Simulation summary

* Ga4InP4As [R3m]: HSE06 hybrid DFT E_form -0.45 eV/atom
* InAl2B2As5 [Cm]: r2SCAN meta-GGA computed minimum vertical band gap 0.563 eV
* Ti5Tl3 [Cmmm]: DFT (PBEsol) density of states within about 0.4 eV of the Fermi energy 1.258 states/eV per atom, electron spin polarization in an energy window around EF -1.21 %, highest spin moment of any atom 0.316 μB
* CdO [P6_3/mmc], (10-11) surface plane, 8.2 Å film: sX-LDA computed minimum vertical band gap 1.515 eV [lab value: bulk CdO (rock salt, Fm-3m): smallest direct gap 2.3 eV]